[r2SCAN+rVV10] La₃ZnAlSe₇ in P6₃: shear modulus G = 25.6 GPa, E-modulus = 66.2 GPa, Poisson's coefficient ν = 0.29, mass per unit volume = 5.67 g/cm^3, bulk modulus = 52.9 GPa, universal elastic anisotropy index = 0.88